Calculations on tetragonal Ta-Nb-Co compound TaNb₃Co₄ (I4mm) with r2SCAN+rVV10 yield an electronic DOS in a window of about ±0.4 eV centered on the Fermi energy of 1.137 states/eV per atom.
With PBEsol+SOC, we obtain for orthorhombic La₂Pd₂Ga₄SiGe (Pmm2) (1 + 1 superlattice) an electronic DOS in a window of about ±0.4 eV centered on the Fermi energy of 0.285 states/eV per atom.